{"compound": "RbTaNb₂O₈", "space_group": "Cmc2₁", "method": "G0W0 from r²SCAN", "calculated fundamental band gap from G₀W₀ [eV]": 4.84}